compound, case, method, remark, initial-state ΔBE(Zn 1s) vs. the Zn mean in the defect-free film [eV], "Zn 1s binding energy shift without final-state effects, relative to the same atom in the absence of the defect [eV]"
amorphous In-Zn oxide (In:Zn = 1:2), "Zn atom (bonded to 4 O; 3.31 Å from the defect) at an O vacancy (charge +2; the missing O was bonded to 2 In and 2 Zn; nearest metals Zn at 1.7 Å, In at 2.2 Å, In at 2.3 Å, Zn at 2.9 Å and Zn at 3.2 Å)", r2SCAN meta-GGA, "not checked against measurements; a learned potential made the glass; without the cell's charged background, about 0.2 eV higher per unit of positive charge; with the core hole its sign may differ", 0.07, -0.01
amorphous Ga-Zn mixed oxide with a molar Ga-to-Zn ratio of 1:5, "Zn atom (neighbours O at 1.97, 1.99 and 2.03 Å; H at 1.56 Å; nearest metal Zn at 2.90 Å; 1.56 Å from the defect) at interstitial H (charge -1; as H on metal; nearest metals Zn at 1.6 Å, Ga at 2.6 Å, Zn at 2.7 Å, Zn at 3.0 Å and Ga at 3.0 Å)", r2SCAN meta-GGA, "not checked against measurements; a learned potential made the glass; usually not the lowest form at this charge; includes a lasting rearrangement of the glass; without the cell's charged background, about 0.2 eV higher per unit of positive charge; with the core hole its sign may differ", 0.44, 0.17
amorphous indium gallium zinc oxide with an atomic ratio of In:Ga:Zn = 1:3:6, "Zn atom (bonded to 4 O; to 5 O without the defect; 2.43 Å from the defect) at an O vacancy (charge 0; the missing O was bonded to 3 In and 1 Zn; nearest metals In at 2.0 Å, Zn at 2.4 Å, In at 2.5 Å, In at 2.5 Å and In at 3.0 Å)", r2SCAN meta-GGA, not checked against measurements; a learned potential made the glass; it may ionize in a larger cell; with the core hole its sign may differ, 0.51, 0.30
InGaZnO4 quenched into the amorphous state at 270 K ps⁻¹, "Zn atom (bonded to 3 O and 1 H; to 4 O without the defect; 1.66 Å from the defect) at an O vacancy with one H 3.5 Å away (charge -1; as H on metal; the missing O was bonded to 1 In and 3 Zn; the metals nearest to the vacant site are In at 1.6 Å, In at 1.8 Å, Zn at 2.0 Å, Zn at 3.6 Å and In at 3.9 Å)", r2SCAN meta-GGA, "not checked against measurements; a learned potential made the glass; metals trap two of the electrons, and in HSE06 such forms are almost never as stable as charge +1; includes a lasting rearrangement of the glass; without the cell's charged background, about 0.2 eV higher per unit of positive charge; with the core hole its sign may differ", 0.62, 0.40
amorphous In-Zn oxide (In:Zn = 1:1), "Zn atom (bonded to 4 O; 3.37 Å from the defect) at an O vacancy holding one H (charge +1; as H on metal; the missing O was bonded to 1 In and 2 Zn; nearest metals Zn at 1.7 Å, Zn at 1.9 Å, In at 2.2 Å, Zn at 3.3 Å and Zn at 3.5 Å)", r2SCAN meta-GGA, "not checked against measurements; a learned potential made the glass; without the cell's charged background, about 0.2 eV higher per unit of positive charge; with the core hole its sign may differ", -0.03, 0.00
amorphous Ga-Zn mixed oxide with a molar Ga-to-Zn ratio of 2:1, "Zn atom (neighbours O at 1.85, 1.85 and 1.95 Å; nearest metal Zn at 2.96 Å; 2.29 Å from the defect) at an O vacancy (charge +2; the missing O was bonded to 2 Ga and 1 Zn; nearest metals Ga at 2.3 Å, Zn at 2.3 Å, Ga at 2.4 Å, Ga at 3.1 Å and Ga at 3.4 Å)", r2SCAN meta-GGA, "not checked against measurements; a learned potential made the glass; without the cell's charged background, about 0.2 eV higher per unit of positive charge; with the core hole its sign may differ", 0.34, 0.93
amorphous In-Ga-Zn oxide (In:Ga:Zn = 5:1:6), "Zn atom (bonded to 4 O; 2.53 Å from the defect) at interstitial H (charge +1; as a hydroxyl; nearest metals In at 2.4 Å, Zn at 2.5 Å, In at 2.6 Å, In at 2.7 Å and In at 3.0 Å)", r2SCAN meta-GGA, "not checked against measurements; a learned potential made the glass; without the cell's charged background, about 0.2 eV higher per unit of positive charge; with the core hole its sign may differ", -0.05, 0.08
amorphous Ga-Zn oxide (Ga:Zn = 1:2), "Zn atom (bonded to 4 O; to 5 O without the defect; 3.77 Å from the defect) at an O vacancy holding two H (charge 0; as two H on metals; the missing O was bonded to 1 Ga and 3 Zn; nearest metals Ga at 1.8 Å, Zn at 2.1 Å, Zn at 2.2 Å, Zn at 3.1 Å and Zn at 3.2 Å)", r2SCAN meta-GGA, not checked against measurements; a learned potential made the glass; includes a lasting rearrangement of the glass; with the core hole its sign may differ, 0.25, 0.06
amorphous In-Zn mixed oxide with a molar In-to-Zn ratio of 1:3, "Zn atom (with a share of the trapped electrons; neighbours O at 1.94, 2.08 and 2.11 Å; nearest metal Zn at 2.45 Å; 2.38 Å from the defect) at interstitial H (charge -1; as a hydroxyl; nearest metals Zn at 2.4 Å, Zn at 2.4 Å, Zn at 2.7 Å, Zn at 2.8 Å and Zn at 2.9 Å)", r2SCAN meta-GGA, "not checked against measurements; a learned potential made the glass; it may ionize in a larger cell; metals trap two of the electrons, and in HSE06 such forms are almost never as stable as charge +1; includes a lasting rearrangement of the glass; without the cell's charged background, about 0.2 eV higher per unit of positive charge; with the core hole its sign may differ", 0.78, 0.40
amorphous In-Zn mixed oxide with a molar In-to-Zn ratio of 1:5, "Zn atom (bonded to 4 O; 3.64 Å from the defect) at an O vacancy holding one H (charge +1; as H on metal; the missing O was bonded to 4 Zn; nearest metals Zn at 1.9 Å, Zn at 2.0 Å, Zn at 2.1 Å, Zn at 3.1 Å and Zn at 3.1 Å)", r2SCAN meta-GGA, "not checked against measurements; a learned potential made the glass; without the cell's charged background, about 0.2 eV higher per unit of positive charge; with the core hole its sign may differ", -0.06, -0.10
amorphous Ga-Zn oxide (Ga:Zn = 1:1), "Zn atom (bonded to 4 O; 3.28 Å from the defect) at an O vacancy holding one H (charge +1; as H on metal; the missing O was bonded to 1 Ga and 3 Zn; nearest metals Ga at 1.9 Å, Zn at 2.1 Å, Zn at 2.7 Å, Ga at 2.8 Å and Zn at 3.1 Å)", r2SCAN meta-GGA, "not checked against measurements; a learned potential made the glass; without the cell's charged background, about 0.2 eV higher per unit of positive charge; with the core hole its sign may differ", -0.47, -0.14